HSE06 on r2SCAN geometries gives an O atom (bonded to 2 Ga and 1 Zn; 3.37 Å from the defect) at an O vacancy holding one H (charge -1; as H on metal; the missing O was bonded to 1 In and 3 Zn; nearest metals Zn at 1.7 Å, Zn at 1.9 Å, Zn at 2.6 Å, In at 3.1 Å and Ga at 3.3 Å) in InGaZnO4 in the amorphous phase (remark: such values missed their lab check; a learned potential made the glass; metals trap two of the electrons, and in HSE06 such forms are almost never as stable as charge +1) a NQCC C_Q for ¹⁷O of 5.02 MHz.